Relaxed structures from a DFT study of one Kr atom in amorphous TiSi2O6

They can include metastable forms, forms that only their symmetry keeps from distorting, and reference structures, such as a clean host or a free molecule. Many lattices were held, and may come from another functional. Learned potentials proposed many of the starting structures, and made any amorphous part.

A cell of the film with one added Kr (1 Kr, 72 O, 24 Si and 12 Ti atoms), relaxed in r2SCAN+rVV10:
109
Lattice="11.3747 0.2908 -0.1007 0.285 11.7383 -0.0142 -0.1017 -0.0138 11.7786" pbc="T T T"
O 7.691 3.135 0.04
O 10.3 3.774 0.136
O 2.31 9.475 0.207
O 11.235 8.78 0.264
Si 0.731 9.852 0.254
O 4.508 11.078 0.542
O 9.525 1.299 0.592
O 2.618 4.975 0.629
O 10.765 6.277 0.731
O 8.669 7.952 0.673
Si 3.841 9.606 0.711
Si 9.123 2.878 0.752
Ti 6.257 11.463 0.865
Si 10.265 7.77 1.039
O 4.344 3.175 1.586
O 6.438 7.452 1.609
O 0.399 10.706 1.578
Si 3.105 4.19 1.94
Ti 10.318 0.522 2.026
O 6.193 1.249 2.087
O 6.887 10.494 2.2
O 8.948 3.142 2.34
O 3.968 9.211 2.251
O 1.851 3.337 2.502
Ti 7.964 7.325 2.47
Si 5.437 2.599 2.644
O 10.012 7.923 2.647
O 11.328 1.824 2.674
O 8.287 5.618 2.867
O 6.474 3.765 3.012
O 3.594 5.262 3.053
O 9.263 11.621 3.059
Si 8.037 4.079 3.29
Si 1.155 2.293 3.508
Ti 7.547 11.722 3.571
Si 4.237 9.757 3.744
O 4.659 11.337 3.84
O 2.22 1.155 3.962
O 4.62 2.195 3.988
O 7.978 8.1 4.192
O 5.408 8.833 4.35
Si 3.725 0.956 4.5
O 2.831 9.647 4.506
Ti 10.165 8.068 4.612
O 0.47 8.435 4.58
O 7.244 1.47 4.66
O 0.532 3.044 4.801
O 8.409 3.78 4.839
Ti 3.566 5.622 4.832
O 7.346 10.537 4.925
Si 6.88 8.996 5.022
O 2.657 7.124 5.239
O 10.396 6.427 5.264
Si 1.915 8.559 5.277
Kr 11.298 11.837 5.524
O 2.683 4.245 5.575
O 5.196 5.678 5.599
Si 7.727 2.583 5.726
O 3.724 0.894 6.107
Si 1.324 3.547 6.123
O 9.672 8.955 6.134
O 6.758 8.489 6.545
O 6.503 3.2 6.583
O 8.775 1.918 6.783
Si 10.681 5.999 6.841
O 1.775 9.123 6.786
O 0.444 4.575 6.98
O 1.664 2.277 7.058
Ti 5.722 4.76 7.088
O 4.29 9.869 7.227
Si 2.784 1.167 7.404
O 9.336 5.549 7.582
O 11.209 7.376 7.561
Si 10.116 8.597 7.667
Si 2.742 9.959 7.766
O 2.353 11.526 7.845
Ti 5.737 9.055 7.917
O 4.204 4.28 7.969
O 6.769 5.652 8.199
Si 8.77 1.594 8.358
O 10.768 9.888 8.376
O 8.848 8.051 8.523
O 3.693 1.722 8.618
O 10.082 0.737 8.783
O 4.816 7.701 8.773
O 7.447 0.756 8.919
Ti 8.316 6.335 8.936
O 6.523 10.284 8.953
Si 4.03 3.211 9.166
O 2.645 9.264 9.235
O 8.473 2.921 9.252
Si 10.442 11.012 9.485
O 5.457 3.116 9.934
Ti 3.564 7.906 9.991
Si 7.441 11.113 10.031
O 2.854 3.7 10.146
O 2.662 6.376 10.232
O 9.015 10.692 10.182
Ti 7.026 2.356 10.281
O 9.305 5.697 10.337
O 7.003 7.249 10.33
O 0.548 4.842 10.605
O 0.231 10.662 10.706
Si 2.136 4.965 10.84
O 6.606 0.628 11.081
Si 10.506 5.209 11.274
O 6.908 10.075 11.385
O 4.562 8.533 11.516
Ti 6.753 8.212 11.692

A cell of the film with one added Kr (1 Kr, 72 O, 24 Si and 12 Ti atoms), relaxed in r2SCAN+rVV10:
109
Lattice="11.3747 0.2908 -0.1007 0.285 11.7383 -0.0142 -0.1017 -0.0138 11.7786" pbc="T T T"
O 7.793 2.998 -0.068
O 10.354 3.636 0.075
O 2.405 9.402 0.137
Si 0.811 9.76 0.221
O 11.336 8.677 0.254
O 4.585 11.051 0.522
O 2.389 5.08 0.623
O 8.728 7.909 0.625
O 9.533 1.154 0.721
Si 9.177 2.754 0.73
O 10.754 6.171 0.651
Si 3.928 9.583 0.691
Ti 6.297 11.595 0.827
Si 10.319 7.678 0.989
O 5.894 1.495 1.616
O 4.215 3.483 1.59
O 6.49 7.517 1.589
O 0.537 10.614 1.559
Si 2.922 4.382 1.964
Ti 10.456 0.388 2.094
O 4.042 9.215 2.236
O 8.964 3.131 2.287
O 7.099 10.823 2.272
Ti 8.017 7.312 2.43
Si 5.334 2.736 2.482
O 1.759 3.431 2.568
O 10.073 7.842 2.603
O 11.379 1.762 2.705
O 8.302 5.604 2.824
O 6.476 3.783 2.902
O 3.355 5.503 3.055
Si 8.034 4.061 3.216
O 9.644 11.405 3.341
Si 1.15 2.311 3.548
Si 4.285 9.765 3.735
O 4.659 11.348 3.84
Ti 7.892 11.532 3.771
O 4.656 2.215 3.863
O 2.258 1.215 3.999
O 8.027 8.087 4.161
O 5.478 8.859 4.33
Si 3.788 1.003 4.469
O 7.307 1.426 4.516
O 2.878 9.596 4.475
Ti 10.224 8.036 4.573
O 0.516 8.427 4.554
O 0.48 3.003 4.85
O 8.401 3.749 4.767
Ti 3.522 5.671 4.853
Si 6.923 8.903 5.066
O 7.448 10.436 5.119
O 10.473 6.401 5.233
Si 1.934 8.584 5.301
O 2.67 7.149 5.432
O 2.666 4.235 5.505
O 5.216 5.621 5.489
Si 7.764 2.519 5.638
O 3.846 1.006 6.085
Si 1.334 3.538 6.12
O 9.711 8.906 6.1
O 6.544 3.118 6.509
O 6.735 8.309 6.549
O 8.815 1.79 6.66
O 1.746 9.27 6.749
Si 10.733 5.99 6.821
O 0.492 4.57 7.003
Ti 5.786 4.719 6.974
O 1.726 2.293 7.055
O 4.329 9.803 7.19
Si 2.894 1.237 7.386
O 9.377 5.545 7.54
O 11.272 7.366 7.531
Si 10.162 8.568 7.636
Si 2.791 10.009 7.728
O 2.487 11.586 7.811
O 4.264 4.309 7.876
Ti 5.735 8.941 7.924
O 6.804 5.64 8.089
Si 8.805 1.506 8.254
O 10.803 9.866 8.331
O 8.912 8.014 8.509
O 3.743 1.815 8.634
O 10.122 0.69 8.748
O 7.484 0.674 8.827
O 4.746 7.658 8.801
Ti 8.331 6.303 8.894
O 6.546 10.179 8.938
O 8.492 2.86 9.1
Si 4.104 3.316 9.141
O 2.661 9.339 9.203
Si 10.474 10.964 9.456
O 5.545 3.198 9.877
Ti 3.503 7.966 10.013
Si 7.465 11.043 9.986
O 2.979 3.896 10.13
O 9.045 10.651 10.145
Ti 7.068 2.314 10.163
O 2.498 6.504 10.248
O 7.038 7.264 10.245
O 9.249 5.559 10.297
O 0.509 4.76 10.48
O 0.249 10.566 10.691
Si 2.066 5.041 10.802
O 6.59 0.589 10.954
Si 10.487 5.089 11.201
O 6.971 10.059 11.401
O 4.634 8.509 11.49
Kr 1.742 1.363 11.568
Ti 6.802 8.211 11.636

A cell of the film with one added Kr (1 Kr, 72 O, 24 Si and 12 Ti atoms), relaxed in r2SCAN+rVV10:
109
Lattice="11.3747 0.2908 -0.1007 0.285 11.7383 -0.0142 -0.1017 -0.0138 11.7786" pbc="T T T"
O 7.713 3.118 -0.056
O 10.274 3.791 0.226
O 2.413 9.338 0.154
Si 0.868 9.848 0.244
O 11.263 8.877 0.403
O 4.541 11.047 0.549
O 9.518 1.247 0.562
Si 9.096 2.825 0.732
O 2.539 5.187 0.666
O 10.848 6.319 0.679
O 8.711 7.915 0.677
Si 3.929 9.56 0.709
Ti 6.228 11.668 0.89
Si 10.302 7.778 1.057
O 0.73 10.854 1.492
O 6.473 7.519 1.645
O 5.771 1.561 1.685
Ti 10.495 0.52 1.927
O 4.079 3.489 1.887
Si 2.855 4.519 2.091
O 4.041 9.156 2.243
O 8.786 2.997 2.309
O 7.067 10.939 2.317
Ti 8.005 7.253 2.464
O 11.245 1.979 2.561
O 1.536 3.717 2.584
Si 5.251 2.724 2.682
O 8.289 5.519 2.731
O 10.011 7.869 2.669
O 6.394 3.775 3.107
O 3.261 5.609 3.225
O 9.745 11.441 3.154
Si 7.986 4.021 3.258
Si 1.026 2.463 3.453
O 2.193 1.359 3.634
Ti 8.036 11.596 3.716
Si 4.238 9.693 3.75
O 4.408 11.301 3.842
O 4.662 2.091 4.063
O 7.979 7.914 4.241
O 5.539 8.95 4.327
Si 3.547 0.973 4.413
O 2.903 9.308 4.521
O 7.481 1.458 4.552
Ti 10.165 8.018 4.628
O 0.48 8.343 4.593
O 8.483 3.798 4.79
O 0.393 2.946 4.862
Ti 3.401 5.589 5.04
O 7.7 10.364 4.952
Si 6.974 8.919 5.06
O 10.378 6.382 5.274
Si 1.867 8.455 5.396
O 2.592 4.063 5.599
O 5.109 5.641 5.623
Si 7.857 2.578 5.686
O 2.485 6.988 5.698
O 3.206 0.912 5.983
O 9.674 8.913 6.144
Si 1.183 3.475 6.174
O 6.615 3.214 6.509
O 6.718 8.49 6.589
Kr 5.855 0.29 6.777
O 8.866 1.854 6.755
O 1.652 9.274 6.767
Si 10.642 6 6.864
O 0.403 4.589 7.006
Ti 5.757 4.729 7.073
O 1.357 2.252 7.212
O 4.201 9.859 7.32
Si 2.532 1.177 7.433
O 9.289 5.561 7.588
O 11.199 7.366 7.579
Si 10.108 8.584 7.684
Si 2.646 9.969 7.821
O 4.216 4.287 7.947
Ti 5.702 9.076 7.969
O 2.245 11.523 7.995
O 6.75 5.65 8.201
Si 8.868 1.556 8.349
O 10.763 9.882 8.368
O 3.555 1.782 8.528
O 8.847 8.049 8.554
O 10.178 0.719 8.808
O 4.804 7.723 8.817
O 7.591 0.692 8.985
Ti 8.294 6.339 8.976
Si 4.013 3.213 9.135
O 6.575 10.192 9.083
O 8.513 2.907 9.177
O 2.55 9.193 9.243
Si 10.504 10.988 9.505
O 5.475 2.995 9.805
Ti 3.53 7.905 10.028
Si 7.519 11.038 10.133
Ti 7.067 2.313 10.203
O 2.959 3.746 10.236
O 2.615 6.378 10.181
O 9.326 5.667 10.336
O 7.03 7.233 10.345
O 9.107 10.656 10.262
O 0.56 4.736 10.616
O 0.336 10.604 10.676
Si 2.135 4.987 10.865
O 6.617 0.606 11.06
Si 10.52 5.186 11.288
O 4.649 8.504 11.503
O 6.997 10.077 11.521
Ti 6.783 8.223 11.704

A cell of the film (72 O, 24 Si and 12 Ti atoms), relaxed in r2SCAN+rVV10:
108
Lattice="11.3747 0.2908 -0.1007 0.285 11.7383 -0.0142 -0.1017 -0.0138 11.7786" pbc="T T T"
O 7.762 3.032 -0.039
O 10.326 3.677 0.132
O 2.37 9.417 0.162
Si 0.787 9.81 0.246
O 11.283 8.745 0.288
O 4.545 11.069 0.54
O 2.384 5.104 0.649
O 9.503 1.185 0.734
O 10.745 6.22 0.676
O 8.695 7.928 0.655
Si 3.895 9.596 0.705
Si 9.143 2.785 0.764
Ti 6.263 11.6 0.858
Si 10.288 7.72 1.019
O 4.2 3.477 1.596
O 6.461 7.522 1.618
O 0.537 10.68 1.578
O 5.892 1.497 1.662
Si 2.916 4.386 1.98
Ti 10.423 0.425 2.111
O 4.021 9.22 2.249
O 8.918 3.136 2.325
O 7.062 10.816 2.298
Si 5.31 2.741 2.51
Ti 7.99 7.324 2.459
O 1.747 3.434 2.57
O 10.039 7.868 2.634
O 11.339 1.805 2.713
O 6.436 3.802 2.94
O 8.276 5.615 2.854
O 3.36 5.489 3.085
Si 7.995 4.074 3.253
O 9.606 11.438 3.353
Si 1.124 2.331 3.559
Si 4.257 9.769 3.75
Ti 7.854 11.553 3.786
O 4.612 2.222 3.882
O 4.621 11.354 3.851
O 2.216 1.219 4.009
O 8.002 8.097 4.192
O 5.454 8.873 4.352
Si 3.745 1.006 4.482
O 7.256 1.441 4.544
O 2.852 9.59 4.491
Ti 10.189 8.051 4.609
O 0.483 8.436 4.573
O 8.354 3.763 4.806
O 0.462 3.032 4.859
Ti 3.502 5.668 4.886
Si 6.898 8.921 5.088
O 7.426 10.453 5.136
O 10.437 6.415 5.269
Si 1.904 8.581 5.316
O 2.63 7.141 5.441
O 2.653 4.229 5.544
O 5.181 5.634 5.557
Si 7.71 2.532 5.67
O 3.797 0.998 6.097
Si 1.309 3.544 6.144
O 9.693 8.925 6.139
O 6.488 3.125 6.544
O 6.716 8.331 6.573
O 8.764 1.8 6.687
O 1.721 9.258 6.768
Si 10.706 5.998 6.854
O 0.468 4.58 7.024
Ti 5.733 4.718 7.04
O 1.681 2.286 7.072
O 4.301 9.816 7.219
Si 2.847 1.225 7.402
O 9.353 5.549 7.579
O 11.245 7.371 7.568
Si 10.139 8.577 7.676
Si 2.758 10 7.752
O 2.438 11.575 7.827
Ti 5.715 8.963 7.946
O 4.212 4.312 7.956
O 6.778 5.626 8.139
Si 8.765 1.518 8.28
O 10.786 9.867 8.384
O 8.883 8.022 8.539
O 3.706 1.791 8.646
O 10.086 0.7 8.757
O 4.742 7.663 8.813
O 7.452 0.683 8.865
Ti 8.305 6.309 8.928
O 6.529 10.19 8.971
O 8.455 2.871 9.129
Si 4.05 3.282 9.191
O 2.635 9.314 9.22
Si 10.454 10.988 9.488
O 5.494 3.168 9.924
Ti 3.493 7.945 10.023
Si 7.445 11.054 10.023
Ti 7.038 2.323 10.202
O 2.908 3.806 10.198
O 2.528 6.45 10.235
O 9.028 10.669 10.184
O 9.225 5.58 10.337
O 7.01 7.269 10.28
O 0.483 4.782 10.519
O 0.24 10.631 10.718
Si 2.049 5.018 10.831
O 6.579 0.599 11
Si 10.465 5.122 11.243
O 6.943 10.068 11.432
O 4.601 8.517 11.507
Ti 6.77 8.219 11.666

A cell of the film with one added Kr (1 Kr, 72 O, 24 Si and 12 Ti atoms), relaxed in r2SCAN+rVV10:
109
Lattice="11.8276 0.0643 -0.23 0.0642 11.7037 0.0183 -0.2289 0.0183 12.0015" pbc="T T T"
Ti 5.129 7.787 -0.057
Ti 2.188 4.857 0.009
O 10.585 4.485 0.218
Si 2.799 9.683 0.169
O 2.489 11.257 0.328
O 6.606 0.21 0.39
O 6.842 8.174 0.4
Ti 5.321 4.003 0.639
O 9.159 0.432 0.932
O 4.023 6.937 1.167
O 6.315 5.362 1.362
O 2.289 1.908 1.496
Si 7.699 0.046 1.595
Si 1.995 0.332 1.667
O 2.563 9.001 1.651
O 2.199 4.51 1.793
O 0.399 0.123 1.882
Ti 10.692 1.099 1.903
O 4.511 3.208 2.032
Ti 10.322 4.502 2.018
Ti 6.932 8.663 2.119
O 7.798 10.253 2.212
Si 2.908 3.15 2.334
Si 3.702 8.052 2.319
O 10.825 2.829 2.381
O 8.591 4.74 2.487
O 5.148 8.843 2.457
Si 7.226 5.586 2.705
O 7.352 1.088 2.784
O 7.581 7.167 2.9
O 2.942 11.487 2.919
O 11.345 5.637 2.998
O 10.078 0.476 3.502
O 3.322 7.533 3.794
O 2.682 2.957 3.906
O 5.245 0.114 3.994
O 6.399 5.123 4.019
Si 6.531 1.086 4.177
Si 3.776 11.373 4.294
O 10.713 8.123 4.493
O 0.645 1.391 4.55
O 6.175 2.601 4.553
Ti 11.043 6.324 4.642
O 0.369 10.379 4.829
Ti 11.2 0.307 4.894
O 3.642 9.894 4.909
Si 2.081 1.959 5.015
Si 6.254 4.06 5.224
Si 3.767 8.3 5.167
O 3.093 0.733 5.325
O 9.592 5.464 5.263
O 7.411 0.53 5.423
Si 11.271 9.353 5.375
O 5.315 7.992 5.558
O 10.135 10.404 5.936
O 4.871 4.23 6.066
O 0.497 6.051 6.146
O 7.489 4.262 6.274
O 1.865 2.776 6.355
O 2.849 7.755 6.373
O 6.283 10.202 6.524
Si 8.991 4.789 6.613
O 10.902 1.008 6.692
Si 6.143 8.637 6.793
O 7.572 7.886 6.95
O 0.252 8.655 6.856
Si 6.955 11.624 6.852
O 9.918 3.545 7.066
Ti 1.318 7.286 7.212
O 5.751 0.86 7.491
Ti 10.046 11.348 7.612
Si 4.569 4.407 7.652
O 9.054 5.921 7.79
O 8.241 11.432 7.811
Si 2.238 2.823 7.91
O 4.982 5.894 8.004
O 2.993 4.265 8.06
Ti 10.862 2.539 8.244
O 5.36 8.429 8.214
O 3.338 1.7 8.345
Si 8.237 7.219 8.291
Kr 2.641 10.453 8.286
O 5.393 3.273 8.49
Si 4.944 1.705 8.605
O 10.906 10.093 8.58
O 0.836 2.654 8.672
Si 5.5 7.017 9.005
O 1.272 7.235 9.045
O 10.228 0.941 9.146
O 9.036 8.36 9.081
O 7.065 6.74 9.306
O 10.428 3.502 9.729
Si 10.184 9.258 9.777
O 5.274 1.095 10.07
O 4.674 6.978 10.373
O 7.875 1.259 10.519
O 11.158 8.178 10.472
Si 0.892 7.695 10.557
Ti 9.5 0.592 10.844
O 9.649 10.449 10.774
O 1.671 9.036 11.024
Si 6.397 1.349 11.206
Si 11.03 3.398 11.229
O 0.804 3.62 11.415
O 3.689 4.456 11.573
O 1.261 6.48 11.558
O 10.661 1.859 11.755
O 6.18 2.817 11.849
O 4.118 9.413 11.751

A cell of the film with one added Kr (1 Kr, 72 O, 24 Si and 12 Ti atoms), relaxed in r2SCAN+rVV10:
109
Lattice="11.8276 0.0643 -0.23 0.0642 11.7037 0.0183 -0.2289 0.0183 12.0015" pbc="T T T"
O 6.397 2.971 -0.119
Ti 2.115 4.823 0.046
O 10.559 4.478 0.207
Ti 5.252 7.618 0.217
Si 2.858 9.539 0.246
O 2.568 11.123 0.366
O 6.528 0.388 0.498
O 6.968 8.24 0.506
Ti 5.282 4.173 0.634
O 9.1 0.478 0.974
O 3.876 6.748 1.235
O 6.28 5.612 1.331
O 2.486 1.83 1.422
Si 2.054 0.288 1.64
Si 7.639 0.16 1.678
O 2.574 8.905 1.745
O 0.44 0.198 1.819
O 2.114 4.403 1.816
Ti 10.69 1.095 1.894
O 4.543 3.357 2.05
Ti 10.279 4.5 1.998
Ti 6.992 8.693 2.211
Si 2.95 3.101 2.316
O 7.68 10.371 2.307
O 10.772 2.822 2.384
O 8.526 4.742 2.396
Si 3.649 7.87 2.391
O 5.173 8.543 2.424
Si 7.228 5.664 2.689
O 7.338 1.196 2.891
O 11.317 5.656 2.937
O 7.691 7.201 2.984
O 2.897 11.442 2.959
O 10.095 0.419 3.481
O 2.728 2.824 3.876
O 3.313 7.441 3.904
O 5.194 0.169 4.007
O 6.37 5.142 3.963
Si 6.468 1.148 4.257
Si 3.751 11.343 4.318
O 10.693 8.121 4.498
O 0.613 1.373 4.566
Ti 11.042 6.322 4.596
O 6.089 2.652 4.677
Ti 11.173 0.285 4.911
O 3.682 9.845 4.888
O 0.358 10.355 4.922
Si 2.069 1.901 5.016
Si 6.207 4.158 5.237
O 9.601 5.405 5.159
Si 3.734 8.27 5.251
O 3.033 0.651 5.381
Si 11.218 9.332 5.427
O 7.309 0.544 5.509
O 5.251 7.952 5.736
O 10.073 10.39 5.952
O 4.841 4.425 6.085
O 0.476 6.036 6.12
O 1.879 2.777 6.321
O 7.453 4.394 6.266
O 2.755 7.807 6.442
Si 8.993 4.833 6.552
O 6.145 10.219 6.63
O 10.823 1.009 6.69
O 0.135 8.602 6.932
Si 6.099 8.649 6.931
Si 6.859 11.629 6.938
O 9.844 3.554 7.047
O 7.569 7.965 6.978
Ti 1.24 7.254 7.255
O 5.691 0.879 7.608
Ti 9.969 11.35 7.62
Si 4.489 4.493 7.672
O 9.17 6.022 7.661
Si 2.18 2.852 7.89
O 8.167 11.396 7.858
O 2.906 4.307 8.03
Ti 10.784 2.548 8.224
O 4.833 5.955 8.169
Si 8.283 7.232 8.256
O 3.268 1.747 8.393
O 5.438 8.415 8.413
Kr 2.599 10.461 8.359
O 5.319 3.333 8.467
O 0.756 2.677 8.61
O 10.852 10.131 8.607
Si 4.871 1.775 8.668
O 10.128 0.967 9.143
Si 5.586 6.964 9.143
O 1.195 7.185 9.089
O 9.021 8.357 9.126
O 7.154 6.58 9.217
O 10.38 3.517 9.717
Si 10.147 9.292 9.813
O 5.187 1.247 10.167
O 11.146 8.251 10.526
O 7.794 1.328 10.568
O 4.972 6.844 10.617
Si 0.845 7.659 10.605
Ti 9.414 0.623 10.849
O 9.582 10.481 10.796
O 1.728 8.923 11.085
Si 10.988 3.39 11.21
Si 6.335 1.49 11.281
O 0.768 3.572 11.406
O 3.614 4.442 11.57
O 1.119 6.414 11.6
O 10.602 1.857 11.74
O 4.17 9.195 11.869

A cell of the film with one added Kr (1 Kr, 72 O, 24 Si and 12 Ti atoms), relaxed in r2SCAN+rVV10:
109
Lattice="11.8276 0.0643 -0.23 0.0642 11.7037 0.0183 -0.2289 0.0183 12.0015" pbc="T T T"
Ti 5.144 7.849 -0.083
Ti 2.192 4.914 0.004
Si 2.807 9.744 0.122
O 10.588 4.517 0.221
O 2.5 11.316 0.298
O 6.608 0.231 0.39
O 6.852 8.224 0.398
Ti 5.319 4.029 0.629
O 9.168 0.437 0.913
O 4.035 6.988 1.131
O 6.324 5.378 1.353
O 2.285 1.955 1.497
Kr 10.788 8.773 1.487
Si 7.706 0.077 1.591
Si 2.006 0.374 1.647
O 2.554 9.045 1.594
O 2.204 4.562 1.788
O 0.41 0.158 1.858
Ti 10.699 1.125 1.883
O 4.507 3.248 2.03
Ti 10.331 4.536 2.023
Ti 6.923 8.705 2.121
O 7.783 10.296 2.234
Si 2.903 3.199 2.333
Si 3.691 8.102 2.276
O 10.815 2.853 2.374
O 5.134 8.896 2.43
O 8.603 4.794 2.489
Si 7.224 5.618 2.7
O 7.378 1.14 2.768
O 7.557 7.203 2.901
O 2.959 11.513 2.888
O 11.371 5.649 3.012
O 10.084 0.486 3.477
O 3.296 7.587 3.75
O 2.663 3.009 3.906
O 5.267 0.146 3.956
O 6.399 5.146 4.012
Si 6.55 1.118 4.16
Si 3.8 11.406 4.26
O 0.659 1.389 4.519
O 6.184 2.627 4.549
O 10.712 8.099 4.58
Ti 11.069 6.309 4.67
O 0.36 10.373 4.787
Ti 11.208 0.31 4.865
O 3.674 9.931 4.887
Si 2.082 1.978 4.998
Si 3.784 8.334 5.121
Si 6.253 4.086 5.219
O 3.118 0.769 5.288
O 9.618 5.436 5.265
O 7.422 0.552 5.407
Si 11.294 9.363 5.392
O 5.335 7.988 5.474
O 10.151 10.416 5.928
O 4.869 4.248 6.059
O 0.535 6.073 6.167
O 7.482 4.292 6.275
O 1.849 2.756 6.359
O 2.895 7.8 6.352
O 6.353 10.165 6.449
Si 8.994 4.787 6.616
O 10.915 1.028 6.66
Si 6.168 8.606 6.719
Si 6.971 11.601 6.818
O 7.585 7.836 6.89
O 0.327 8.717 6.865
O 9.897 3.531 7.072
Ti 1.372 7.325 7.198
O 5.723 0.772 7.468
Ti 10.057 11.385 7.585
Si 4.579 4.365 7.654
O 9.079 5.921 7.79
O 8.25 11.442 7.79
Si 2.241 2.77 7.912
O 3.012 4.203 8.073
O 5.006 5.835 8.055
O 5.362 8.402 8.129
O 3.317 1.61 8.325
Ti 10.866 2.558 8.255
Si 8.259 7.231 8.255
O 5.394 3.192 8.443
O 10.944 10.147 8.547
Si 4.928 1.631 8.578
O 0.844 2.63 8.687
Si 5.52 7.024 8.976
O 1.366 7.262 9.025
O 9.06 8.403 8.997
O 10.219 0.975 9.133
O 7.089 6.784 9.287
O 10.443 3.544 9.725
Si 10.207 9.289 9.715
O 5.275 1.055 10.054
O 4.698 7.042 10.348
O 11.189 8.193 10.371
O 7.871 1.273 10.514
Si 0.934 7.744 10.515
O 9.659 10.468 10.723
Ti 9.496 0.609 10.832
O 1.683 9.112 10.961
Si 6.385 1.353 11.19
Si 11.036 3.434 11.228
O 0.808 3.672 11.419
O 1.287 6.55 11.547
O 3.69 4.502 11.569
O 10.658 1.891 11.743
O 4.129 9.473 11.72
O 6.144 2.825 11.816

A cell of the film with one added Kr (1 Kr, 72 O, 24 Si and 12 Ti atoms), relaxed in r2SCAN+rVV10:
109
Lattice="11.4199 -0.3749 0.1033 -0.3568 11.3142 0.1828 0.1033 0.1897 11.7594" pbc="T T T"
O 1.426 9.652 0.286
O 0.323 4.126 0.449
O 2.967 7.453 0.397
O 7.245 3.591 0.641
O 4.399 0.829 0.659
O 10.298 7.237 0.79
Si 2.787 8.997 0.839
O 9.463 9.695 0.791
O 6.273 10.849 0.753
O 9.116 1.144 0.977
Si 3.62 2.179 0.958
O 4.624 3.271 1.695
O 5.124 6.013 1.69
O 7.857 6.884 1.754
O 2.391 1.795 1.931
Si 0.625 4.611 1.959
O 2.194 5.13 2.038
Ti 9.192 10.927 2.028
Ti 6.695 2.958 2.196
Ti 9.694 6.625 2.414
O 2.788 9.101 2.447
Si 6.271 11.01 2.385
O 10.912 5.268 2.546
O 6.345 1.24 2.584
Ti 3.802 4.728 2.796
O 0.564 3.309 2.938
Ti 6.68 6.346 2.921
O 10.948 -0.124 2.956
O 5.127 10.085 2.987
O 7.709 10.535 2.96
O 8.346 2.942 3.163
Si 1.888 2.458 3.325
O 6.322 4.373 3.489
O 10.227 7.862 3.619
Si 3.677 9.779 3.619
O 8.459 5.762 3.844
O 3.092 3.404 3.86
O 6.373 7.688 4.091
O 4.259 5.782 4.197
O 2.947 11.078 4.185
Ti 7.979 4.124 4.394
Ti 0.082 0.221 4.527
O 1.526 1.401 4.517
O 4.003 8.72 4.811
Si 10.669 8.04 5.169
O 0.02 9.843 5.199
Si 5.458 8.191 5.34
O 0.32 7.29 5.538
Ti 3.283 0.63 5.675
O 10.261 0.453 5.773
Si 4.141 5.749 5.819
Kr 0.219 3.829 5.856
O 5.005 0.203 6.004
O 8.229 3.639 6.133
O 2.584 5.981 6.131
O 9.336 8.064 6.12
O 6.197 9.358 6.204
O 5.119 6.942 6.324
O 3.133 2.271 6.512
O 4.675 4.395 6.506
Si 1.431 6.948 6.679
O 2.131 10.859 7.04
Si 5.426 10.455 7.143
O 2.112 8.266 7.278
Si 10.071 0.434 7.385
Si 4.13 3.154 7.401
Si 8.729 3.327 7.627
O 9.144 1.738 7.751
O 0.7 6.114 7.841
O 6.861 -0.055 7.871
O 5.359 2.209 7.866
Ti 8.948 8.429 7.856
O 0.077 1.144 8.015
Si 2.651 9.614 7.954
O 4.275 9.673 8.009
O 9.23 10.259 8.026
O 9.792 4.46 8.09
O 10.018 7.14 8.582
O 7.373 7.821 8.565
O 7.521 3.363 8.697
Si 10.699 5.675 8.681
O 3.453 3.733 8.773
Ti 6.531 1.396 8.938
O 2.044 9.683 9.446
Si 0.205 1.499 9.59
O 0.494 3.073 9.885
O 5.418 0.457 10.031
Si 7.339 7.33 10.134
O 11.046 5.282 10.215
O 1.282 0.515 10.269
Si 4.012 3.925 10.274
O 7.589 5.713 10.281
O 10.168 0.79 10.353
O 5.586 3.504 10.365
O 7.66 1.74 10.55
Ti 7.335 3.937 10.543
O 10.984 9.113 10.501
Si 1.01 10.206 10.561
O 3.962 5.467 10.752
O 8.537 8.202 10.792
Si 11.147 3.829 10.885
O 5.921 7.627 10.872
O 9.582 3.294 10.985
Si 9.13 1.704 11.176
O 3.184 3.018 11.332
Si 9.874 8.612 11.591
Si 4.963 11.256 11.726
Ti 4.601 6.777 11.791
O 4.146 9.882 11.854
